First-principles data

With DFT (r2SCAN), we obtain for Mn2Fe intermetallic in I4/mmm an interband ε2 at 3 eV of 13 and an interband ε2 at 5 eV of 6.8.

With DFT (r2SCAN), we obtain for chalcopyrite BeSnAs2 a principal EFG component Vzz at the Be site of -0.059 ×10²¹ V/m², a beryllium electric field gradient (EFG) asymmetry parameter of 0.00, an abs(CQ) for Be of 0.076 MHz, a highest nuclear quadrupole resonance frequency of beryllium of 0.038 MHz, a principal EFG component Vzz at the Sn site of 1.33 ×10²¹ V/m² and a tin electric field gradient (EFG) asymmetry parameter of 0.00.

With DFT (r2SCAN), we obtain for RhPt2Zn intermetallic in Cmmm a modulus of elasticity in shear of 101 GPa, a Young modulus of 267 GPa, a Poisson ratio (ν) of 0.31, a D_calc of 16.1 g/cc, a bulk modulus B of 240 GPa and an elastic anisotropy index Aᵁ of 0.52.

Calculations on Zr3AsP2 in P6_3/mmc with DFT (r2SCAN) yield a modulus of elasticity in shear of 77.8 GPa, a Young modulus of 196 GPa, a Poisson ratio (ν) of 0.26, a D_calc of 5.93 g/cc, a bulk modulus B of 137 GPa and an elastic anisotropy index Aᵁ of 0.54.

With DFT (r2SCAN), we obtain for the chromium manganese cobalt nitride CrMn2CoN in P4/mmm a NN Cr–N separation of 1.94 angstrom, a NN Mn–N separation of 1.98 angstrom and a NN Mn–Co separation of 2.77 angstrom.

Calculations on the strontium titanium tantalum oxide Sr4Ti3TaO12 in Im-3m with r2SCAN+U yield an ε′(633 nm) of 3.5 and an imaginary dielectric function ε2(633 nm) of 0.08.

With DFT (r2SCAN), we obtain for CmMnPO in P4/nmm a Cm 6d orbital occupancy per atom of 1.5, a centre of the filled Cm 6d band with respect to the valence band maximum of -4.29 eV, a Cm 5f orbital occupancy per atom of 7.1, a centre of the filled Cm 5f band with respect to the valence band maximum of -2.62 eV, a 3d-projected electron count per Mn site in the occupied bands of 5.6 and a centroid of the occupied Mn 3d PDOS (E_VBM = 0) of -2.96 eV.

Calculations on the silver chromium titanium sulfide Ag3CrTi3S8 in R-3m with DFT (r2SCAN) yield a site-resolved magnetic moment (Cr) of 2.67 μB and a site-resolved magnetic moment (Ti) of -0.48 μB.

With DFT (r2SCAN), we obtain for MgPd6In3 in P21/m a partial DOS of Pd 4d states at EF per eV and Pd atom of 0.24, a partial DOS of In 5s states at EF per eV and In atom of 0.075 and a partial DOS of In 5p states at EF per eV and In atom of 0.35.

Calculations on the palladium fluoride PdF2 in P2_1/c with r2SCAN+rVV10 yield a single-crystal elastic constant C46 of -0.1 GPa.

With DFT (r2SCAN), we obtain for the titanium germanide Ti5Ge3 in P6_3/mcm an average atomic basin volume of titanium from Bader analysis of 11.9 Å^3 and an average atomic basin volume of germanium from Bader analysis of 22.8 Å^3.

Calculations on Bi4GeS7 in P-3m1 with r2SCAN shifted to the HSE06 gap with spin–orbit coupling yield a long-wavelength index of refraction of 4.04, an electronic contribution to the dielectric constant of 16.3, a real refractive index (589 nm) of 4.65, a double refraction at long wavelengths of 0.331, a birefringence at 589 nm of 0.475 and an absorption threshold for vertical transitions at α = 1 μm⁻¹ of 0.89 eV.

Calculations on SrCuAu4Zn2 in R-3m with DFT (r2SCAN) yield a calculated energy gap of 0.00 eV.

With r2SCAN shifted to the HSE06 gap, we obtain for the sodium silver zirconium selenide NaAgZrSe3 in P2_1/m a calculated excess of the optical onset over the energy gap of 0.58 eV, an absorption threshold for vertical transitions at α = 10 μm⁻¹ of 2.15 eV, a direct optical absorption coefficient α at λ = 589 nm of 9.1 per μm and a theoretical maximum power conversion efficiency of a 0.5 μm thick solar cell from direct absorption of 18.4 %.

Calculations on P2N7H12Cl in P-1 with r2SCAN+rVV10 shifted to the HSE06 gap yield a long-wavelength index of refraction of 1.65, an electronic contribution to the dielectric constant of 2.71, a real refractive index (589 nm) of 1.66, a double refraction at long wavelengths of 0.059, a birefringence at 589 nm of 0.061 and an Abbe's number of 58.

Calculations on AgScSeS in Cm with DFT (r2SCAN) yield a me* (16° from [10−1]) of 0.43 m_e, an effective electron mass in the b direction of 0.44 m_e and a me* (15° from [101]) of 1.8 m_e.